Calculated properties

HSE06-D3(BJ) on r²SCAN+rVV10 geometries predicts that a bilayer of GaSe-type Ga2SSe (S-Ga-Ga-Se from the bottom) on GaS in AbbA AbbA stacking (sites labeled bottom to top, uppercase for anions and lowercase for cations, strained to the same lattice parameter) (remark: not checked against measurements; sensitive to the layer spacing, which this method didn't relax) has an energy referenced to the AbbA BccB configuration of 94.56 meV per unit cell.